crystal  space group  system  functional  remark  result
Au on Si's site with added H near the interface of HfO2/SiO2 on Si0.75Ge0.25(001) strained to Si  -  3.0 Å into the Si0.75Ge0.25 from interface 1, the upper (001) face of Si0.75Ge0.25 against SiO2  HISS  one site in one model; not checked against measurements  energy released on binding a free H atom with the Fermi level at the bottom of the Si₀.₇₅Ge₀.₂₅ conduction band 2.02 eV
hydroxylated α-cristobalite SiO₂(101) (single silanols, 4.9 OH/nm²)  -  N atom (in C6H17N3Zr; bonded to 2 C and Zr; N-C 1.44 to 1.45 Å, N-Zr 2.04 Å; one of 2 alike) of the adsorbed product of the step O-Zr(NMe2)3* + H → O-Zr(NMe2)2(NMeCH2)* + H2 (earlier: Zr(NMe2)4 binds at O-H and loses NMe2 as HNMe2), 0.61 nm⁻² coverage  HSE06 ΔSCF on r²SCAN+rVV10 geometries  not checked against measurements; the product may have lower forms  N 1s core-level shift relative to N bonded to 2 C and Zr in gas-phase Zr(NMe2)4 0.24 eV
zinc blende Al₀.₆₇Sc₀.₃₃N with P on 2.08% of the anion sites  -  fully relaxed, single Al₃₂Sc₁₆PN₄₇ SQS  HSE06 on r²SCAN+rVV10 geometries  this method missed its lab check  theoretical electronic band gap (counting any defect levels) 3.32 eV
RhCl₃* → RhCl₂* + Cl* on Rh(111) precovered with 5.0 C₂H₅/nm²  -  1.01 nm² surface supercell  rev-vdW-DF2  this method missed its lab check on clean surfaces' barriers; no saddle, and the path may rise further  highest energy on the proposed pathway, relative to the vapour-phase reactant -3.58 eV
the aqueous cleavage of the Si-O bond of Si(CH3)(OH)2-OSiH3 (a cluster model of a low-k organosilicate) by acid hydrolysis with H3O⁺  -  1 further explicit water, etchant at 1 mol/L, associative path  ωB97M-V/SMD//B3LYP-D4  this method missed its lab check; the change with temperature is unreliable; with so few waters the barrier may be far off  Gibbs energy of activation at 80 °C taken as the largest increase from the reactants or any preceding minimum 86.0 kJ mol⁻¹; log10 of the Eyring rate constant per bond (s⁻¹) at 80 °C and 1 M etchant 0.1; Gibbs energy of activation at 160 °C taken as the largest increase from the reactants or any preceding minimum 98.0 kJ mol⁻¹; log10 of the Eyring rate constant per bond (s⁻¹) at 160 °C and 1 M etchant 1.1
Zn₂SiO₄ glass  -  reaction Zn-O + H2 → Zn-H + H-O of one molecule with one Zn-O bond, one 2.01 Å bond taken as a low-product site, its attacked Zn bound to 5 O and its leaving O bound to 1 Si and 2 Zn at 95° and 140° to the bond  transition-state theory on r²SCAN+rVV10  not checked against measurements; a learned potential made the glass; other bonds change too; may be several orders of magnitude too high; the search is unsure in glasses with a metal; reducing the cations instead may be far more favourable; no tunnelling or back reaction  log10 of the rate constant in s⁻¹ from the pre-reaction complex at 25 °C -7.3; log10 of the reaction rate per bond in s⁻¹ at 25 °C, in equilibrium with the gas at 1 bar -11.6
LiF(100)  -  ligand transfer F* + Hhfac → hfac* + HF, which hands hfac to a top Li atom (originally bonded to 5 F), 1.18 nm² cell  HSE06-D3(BJ)//r²SCAN+rVV10  not checked against measurements  initial-state adsorption energy E_ads (negative values indicate binding) -0.77 eV; reaction energy from the separated reactants to the separated products, in the surface's lowest form found 0.49 eV
Ag substituting for Al at the Σ3 (111)[11̄0] symmetric tilt grain boundary in RhAl with the CsCl structure  -  solute coverage of one atom per 0.61 nm²  r2SCAN  not checked against measurements  minimum segregation energy over all sites, relative to a substitutional site in bulk RhAl (negative if bound) -0.48 eV
Si₄O₅N₂/Si(001)  -  Si atom (bonded to 2 O at 1.66 to 1.75 Å, 1 N at 1.72 Å and 1 Si at 2.58 Å; 1.8 Å from the defect's centre; 1.3 Å into the amorphous Si4O5N2 from the interface) at an N vacancy (charge +1; 0.4 Å into the amorphous Si4O5N2 from the interface) in a stack  PBEsol ΔSCF on HSE06 geometries  atoms' shifts narrowly missed their lab check; one small model of the interface; atoms move off their sites; the frozen core made Si's shifts 12% too large in test molecules; includes this model's interface dipole  Si 2p CLS vs. the average BE inside defect-free Si 3.22 eV; initial-state contribution to the Si 2p core-level shift relative to the mean line position inside the defect-free Si 2.42 eV; Si 2p final-state shift, referenced to the mean peak position in the interior of the pristine Si 0.80 eV
monoclinic HfO₂  P2₁/c  interstitial hydrogen adjacent to a vacancy on the hafnium sublattice, total spin moment of 1 μB in the 0 charge state and 0 μB in the -1 charge state  HISS  the host also self-traps holes; such barriers missed their lab check, and real ones can be far lower  Marcus barrier for hole capture in charge state -1 0.05 eV
interstitial oxygen near the 4H-SiC(112̄0)/SiO₂ interface  -  1.4 Å into the 4H-SiC from interface 1, bonded to 2 Si at charge +2, bonded to 3 Si at charge -2  r2SCAN  one site in one model; shallow levels aren't counted; includes a wider rearrangement of the stack; its rebonding leaves an atom further out short of a bond; the defect moves or rebonds away from this site  stable charge state in the p-type limit (E_F at the top of the 4H-SiC valence band) 1 e; stable defect charge in the n-type limit (E_F = E_CBM) of 4H-SiC 0.00 e
wurtzite AlN  -  substitutional nickel on the aluminum site, charge +1, spin 1, about C3v symmetry, nucleus: Al with 4 N at 1.88 to 1.90 Å, 3.14 Å from the atom with the most spin, mean of 6 alike  DD-PBE0 on HSE06 geometries  may be spin-contaminated  net unpaired spin inside the atomic Voronoi polyhedron 0.008 electrons
one Cd atom on free-standing graphene with a divacancy rebuilt as three pentagons and three heptagons  -  -  RPBE on r²SCAN+rVV10 geometries  not checked against measurements  through-plane migration barrier across the sheet from the landing site 7.70 eV
an O vacancy with added H near the interface of orthorhombic Hf0.5Zr0.5O2(100) on amorphous Al2O3  -  0.7 Å into the amorphous Al2O3 from interface 1  HSE06  one site in one model; a lower structure may be missing; the passivant doesn't stay bonded at the defect; its depth differs with its charge; not checked against measurements  binding energy (positive if bound) relative to a free H atom (Fermi level at the VBM of orthorhombic Hf0.5Zr0.5O2) 4.97 eV; binding energy (positive if bound) relative to a free H atom (Fermi level at mid-gap of orthorhombic Hf0.5Zr0.5O2) 2.19 eV
galena (PbS)  Fm-3m  Hf on Pb's site  r²SCAN+rVV10 with HSE06 band edges  a further charge may be stable; this method missed its lab check  most positive thermodynamically stable charge state 2 e; lowest thermodynamically stable charge state 0.00 e
hexagonal La2O3  P-3m1  interstitial O, net spin 1 μB at charge -1 and 0 μB at charge -2  HISS  one charge is never the lowest (negative U); such values missed their lab check  vertical photoluminescence energy for electron capture at charge -1 2.28 eV; vertical electron photoionization energy of the defect in charge state -2 5.07 eV
Si dangling bond (backed by two Si and one O) with added O near the interface of HfO2/SiO2 on Si(001)  -  depth 0.6 Å in the Si, upper (001) face against SiO₂, interface 1  HISS  one site in one model; the site was built around H, so may be tight; a lower structure may be missing; not checked against measurements  E_bind of O (isolated-atom reference, positive = stable against loss of the atom), same charge 0 with and without the atom 5.01 eV
4H-SiC  P6₃mc  antisite silicon on the carbon sublattice adjacent to substitutional magnesium on the silicon site, 4H polytype, charge +3, spin 1/2, on the quasi-cubic site of C and the quasi-cubic site of Si, about Cs symmetry, nucleus: Si with 4 C at 1.88 to 1.93 Å, 2.93 Å from the atom with the most spin  PBEsol on HSE06 geometries  the isotropic part lacks core polarization  ²⁹Si a_iso -21.3 MHz; anisotropic ²⁹Si hyperfine constant b (A∥ = a + 2b) -1.60 MHz
TaSi₂  P6₂22  freestanding 0.82-nm-diameter nanowire oriented along the [101̄0] direction, 30 atoms per unit cell, composition Ta₁₀Si₂₀, T = 300 K, transport along the wire axis  PBEsol + non-self-consistent spin-orbit coupling on rescaled r²SCAN geometries  not checked against measurements  ballistic conductance G_b 2.32 G₀; ballistic conductance normalised to cross-sectional area 0.345 ×10¹⁵ S/m²; ballistic conductance per area normalized to the bulk value 0.962; electrical conductivity normalized to the bulk value for the same constant relaxation time 0.743
gaseous RhCl(PF3)2  -  p = 10 Pa, p(N₂) = 100 Pa  ωB97M(2)//PBE0-D3(BJ)  not checked against measurements  log10 of the equilibrium fraction of formula units present as monomers at 100 °C -11.4; log10 of the equilibrium fraction of formula units present as monomers at 200 °C -7.4; log10 of the equilibrium fraction of formula units present as monomers at 300 °C -4.8
gaseous SnMe3I  -  name: iodotrimethyltin  binary-encounter-Bethe (BEB) theory on G0W0 levels//ωB97X-D3(BJ)  not checked against measurements  electron-impact TICS at 10 eV 0.306 Å²; electron-impact TICS at 12 eV 1.79 Å²; electron-impact TICS at 15 eV 4.43 Å²; electron-impact TICS at 20 eV 9.33 Å²; electron-impact TICS at 30 eV 15.5 Å²; electron-impact TICS at 50 eV 19.4 Å²
the reaction SiH3CH3* → CH3* + SiH3* on Si-terminated NbSi2(10-12) precovered with 7.8 CH3O per nm²  -  1.53 nm² cell  harmonic transition-state theory on optB88-vdW//rev-vdW-DF2  the same calculation in rev-vdW-DF2 missed its lab check on clean surfaces' barriers; the surface itself rearranges; the layer rearranges into a higher form than its reference, and a lower one may exist; only an estimate, as no saddle converged  300 °C reverse rate constant per site at unit coverages, log10(k/s⁻¹) -0.2; log10 of the reactive sticking coefficient at 300 °C, neglecting site blocking by the layer -24.1
Al₈Mo₃  C2/m  vacancy on the molybdenum sublattice adjacent to interstitial oxygen, V_Mo on the 2a site, β = 101° setting  r²SCAN + defect scattering theory  not checked against measurements; only the initial slope, as a whole at.% may add far less  Δρ_0,avg/c in the dilute limit 321 μΩ cm per at.%; dilute-limit defect resistivity per at.% for current along a 249 μΩ cm per at.%; dilute-limit defect resistivity per at.% for current along b 503 μΩ cm per at.%; residual resistivity increase per at.% of defects along [001], dilute limit 226 μΩ cm per at.%
H-transfer step SiH₃OC(CH₃)(CHC(CH₃)(O))* → SiH₂OC(CH₃)(CHC(CH₃)(O))* + H* on the Ni/Si-terminated NiSi(010) surface (axes b < a < c)  -  -  harmonic transition-state theory on optB88-vdW//rev-vdW-DF2  the same calculation in rev-vdW-DF2 missed its lab check on barriers; a lower, chelated state may have been missed; the barrier may be too low, as DFT didn't follow the whole path  log10 of the forward rate constant in s⁻¹ at 200 °C 11.9; log10 of the forward rate constant in s⁻¹ at 300 °C 12.2; log10 of the forward rate constant in s⁻¹ at 400 °C 12.3
hydroxylated α-Al2O3(0001), with 15.3 bridging OH per nm²  -  adsorbed product of the step O-H* + O-Zr(C5H5)(NMe2)2* → (O)2Zr(C5H5)(NMe2)* + HNMe2 (earlier: ZrCp(NMe2)3 binds at O-H and loses NMe2 as HNMe2), coverage 0.73 per nm²  r²SCAN on r²SCAN+rVV10 geometries  the product may have lower forms  adsorbate-induced vacuum level shift relative to the adsorbate-free surface 0.46 eV
beta-Si3N4  P63/m  C on Si's site next to Ge on Si's site, charge +1, spin 1/2, about C1 symmetry, nucleus: C with 3 N at 1.38 to 1.40 Å, part of the defect, 2.55 Å from the atom with the most spin  DD-PBE0 on HSE06 geometries  -  A_iso(¹³C) 0.23 MHz; dipolar part of the ¹³C hyperfine interaction, (A∥ − A_iso)/2 0.82 MHz; net unpaired spin inside the atomic Voronoi polyhedron -0.001 electrons
BN  F4̄3m  B primary knock-on atom (PKA), single 39.1 eV recoil event, 4 N nearest neighbours, 184-atom supercell at 0 K, initial velocity ~3° from [111] and 3° from the vector to one of those neighbours, aimed to miss the N atom 1.6 Å ahead by 0.1 Å  r²SCAN molecular dynamics  -  recoil atom kinetic energy after 2.13 fs 29.16 eV; recoil atom kinetic energy after 3 fs 14.91 eV; recoil atom kinetic energy after 4.51 fs 0.35 eV; recoil atom kinetic energy after 6.9 fs 2.45 eV; recoil atom kinetic energy after 10.52 fs 4.08 eV; recoil atom kinetic energy after 15.48 fs 4.23 eV
HfZrO₄  Pc  native oxygen interstitial adjacent to substitutional tantalum on the hafnium site, ordered alloy, lowest-energy configuration for each charge state  HSE06  the supercell may bias an open shell's anisotropy; not checked against measurements  ΔE^f (q = -2, E_F = E_v, hydrostatic, ΔV/V_0 = -1.5%) 111 meV; ΔE^f (q = -2, E_F = E_v, hydrostatic, ΔV/V_0 = +1.5%) -117 meV; ΔE_form (-2% biaxial strain, (001) plane, q = -2, E_F at VBM) -136 meV; ΔE_form (+2% biaxial strain, (001) plane, q = -2, E_F at VBM) -25 meV; formation energy change ΔE_form at the VBM for defect charge -2 (uniaxial stress ∥ [100], -1% strain) -36 meV; formation energy change ΔE_form at the VBM for defect charge -2 (uniaxial stress ∥ [100], +1% strain) 12 meV
amorphous In-Ga oxide (In:Ga = 2:1)  -  108 O atoms, defect-free, quenched sample 8  LAK on r²SCAN geometries  such values missed their lab check; a learned potential made the glass  overall mean magnitude of the ¹⁷O NMR quadrupolar coupling C_Q 3.21 MHz; average absolute nuclear quadrupole coupling constant (C_Q) of ¹⁷O for the 43 sites with 3-fold metal coordination 4.37 MHz; average absolute nuclear quadrupole coupling constant (C_Q) of ¹⁷O for the 64 sites with 4-fold metal coordination 2.45 MHz
the reaction Al(CH3)2Cl* → Al(CH3)Cl* + CH3* on Al/Ir-terminated IrAl(110) precovered with 9.8 F per nm²  -  1.02 nm² cell  harmonic transition-state theory on r²SCAN+rVV10//rev-vdW-DF2  the same calculation in rev-vdW-DF2 missed its lab check on clean surfaces' barriers; the surface itself rearranges; the layer rearranges into a higher form than its reference, and a lower one may exist; an adsorbed state may be short-lived; it may split as it lands; the layer has a lower arrangement that the search missed; the barrier may be too high, as the path starts above the reactants' lowest state; the saddle has no imaginary mode on a rigid slab; the search may have missed a lower arrangement of the layer; may include a further rebuilding of the surface; an earlier saddle may be higher; may be too fast, as any rise to the separated fragments isn't counted; further bonds break past the saddle  log10 of the forward rate constant in s⁻¹ at 200 °C 7.9; log10 of the forward rate constant in s⁻¹ at 300 °C 8.8; log10 of the forward rate constant in s⁻¹ at 400 °C 9.4
B substituting for Si at the Σ3 (111)[1-10] symmetric tilt grain boundary in diamond-cubic Si  -  charge 0, one solute atom per 1.16 nm²  r2SCAN  not checked against measurements; a carrier is delocalized, so it depends on the cell's size  ΔE_seg for the most stable segregation site, bulk Si substitutional reference (negative = attractive) 0.00 eV
an extra Ag atom in fluorosilicate glass (SiOF) with 7% F  -  charge 0, mean over cells' lowest sites  HSE06 on r²SCAN geometries  not checked against measurements; the glass is a bond-switching model  solution energy relative to a free Ag atom 0.11 eV